Simulation summary

Neutral Bi_Sb (site 1 of 5) in BiSb5Te9 [P3m1, #156] (vs. pure elements, 45 atoms/cell) was studied in rVV10, where its E_f equals -0.3 eV.
Neutral F_i in sodium peroxide [Cmce, #64] (32-atom host supercell, O-rich regime) was studied in r2SCAN+D3(BJ), where its E_f equals -2.6 eV.
Neutral v_Sn in Zr3Nb2Sn3 [P6_3/mcm, #193] (vs. pure elements, 32 atoms/cell) was studied in r2SCAN, where its E_f equals 3.8 eV.
Within PET-MAD-S 1.6 (machine-learned potential), neutral v_W (site 3 of 3) in TaW3Se7Te [P3m1, #156] (vs. pure elements, 48 atoms/cell) (remark: doubtful: it includes the strain energy of another functional's geometry) is found to have an E_f of 4.0 eV.
Within PET-OMat-S (machine-learned potential), neutral v_Mo (site 1 of 5) in Nb3Mo5CN7 [Pm, #6] (vs. pure elements, 32 atoms/cell) is found to have an E_f of 2.7 eV.
Within HSE06, neutral Mg_i in SrMg4In8 [C2/m, #12] (vs. pure elements, 26 atoms/cell) (remark: doubtful: it includes the strain energy of another functional's geometry) is found to have an E_f of 1.0 eV.
Within HSE06, neutral v_Sn (site 3 of 3) in Sn3Ge4 [P-1, #2] (28-atom host supercell, Ge-rich regime) (remark: doubtful: it includes the strain energy of another functional's geometry) is found to have an E_f of 2.6 eV.
Neutral v_Ag (site 1 of 4) in silver(I) arsenate [P-1, #2] (vs. pure elements, 32 atoms/cell) was studied in r2SCAN+D3(BJ), where its E_f equals 0.9 eV.
Within SevenNet-0 (machine-learned potential), neutral v_Fe in cubic antiperovskite Fe3ZnC (vs. pure elements, 35 atoms/cell) is found to have an E_f of 0.9 eV.
Neutral v_Sb (site 1 of 7) in InGa6Sb7 [P1, #1] (vs. pure elements, 28 atoms/cell) was studied in PBEsol, where its E_f equals 2.5 eV.
Neutral v_Te (site 3 of 4) in AuSn3Te4 [R3m, #160] (vs. pure elements, 32 atoms/cell) was studied in PBEsol, where its E_f equals 1.3 eV.
Within r2SCAN, neutral v_Pd (site 4 of 4) in TiMoPd6 [Pmm2, #25] (vs. pure elements, 32 atoms/cell) is found to have an E_f of 2.0 eV.
Within r2SCAN-L, neutral In_i in Ir4InSe8 [I-4m2, #119] (vs. pure elements, 26 atoms/cell) (remark: doubtful: it includes the strain energy of another functional's geometry) is found to have an E_f of -0.3 eV.
Within PBEsol, neutral v_Fr (6-fold site) in Fr4ZnP2 [R-3m, #166] (vs. pure elements, 28 atoms/cell) is found to have an E_f of 1.4 eV.
Within HSE06, neutral Cu_W in CaCuW2O8 [P-1, #2] (vs. pure elements, 36 atoms/cell) (remark: doubtful: it includes the strain energy of another functional's geometry) is found to have an E_f of 12.4 eV.
Within r2SCAN+SOC, neutral v_Sr in Sr2Pd3Ge [R-3m, #166] (vs. pure elements, 24 atoms/cell) (remark: doubtful: it includes the strain energy of another functional's geometry) is found to have an E_f of 0.8 eV.
Within PBEsol, neutral v_Mg in Mg2Cd3ZnTe6 [P-4m2, #115] (vs. pure elements, 24 atoms/cell) (remark: doubtful) is found to have an E_f of 3.6 eV.
Within r2SCAN, neutral Ru_i in TaRu3B [Pm-3m, #221] (vs. pure elements, 40 atoms/cell) (remark: doubtful) is found to have an E_f of 4.0 eV.
A neutral Au vacancy (site 1 of 3) in Ba2Au4In3Sb [P-4m2] (30-atom cell, from the pure elements) was studied in r2SCAN+SOC (remark: doubtful: it includes the strain energy of another functional's geometry), where its E_f equals 0.8 eV.
Within HSE06, a neutral P vacancy in B6N5P [Pmm2] (48-atom cell, from the pure elements) (remark: doubtful: it includes the strain energy of another functional's geometry) is found to have an E_f of 1.2 eV.
A neutral Ir vacancy in RuIrNi2Al4 [R-3m] (32-atom cell, from the pure elements) was studied in PBEsol, where its E_f equals 1.3 eV.
Within MACE-MPA-0 (machine-learned potential), neutral v_Cd (site 4 of 5) in Cd5ZnS4Se2 [Cm, #8] (vs. pure elements, 24 atoms/cell) is found to have an E_f of 2.8 eV.
Within r2SCAN+rVV10+SOC, neutral C_i in RuAl12 [Im-3, #204] (26-atom host supercell, Al-rich regime) (remark: doubtful: it includes the strain energy of another functional's geometry) is found to have an E_f of 1.7 eV.
Within PBEsol, a neutral Ru-on-Al antisite in Y3RuAl3Sn2 [P31m] (27-atom cell, from the pure elements) is found to have an E_f of 1.4 eV.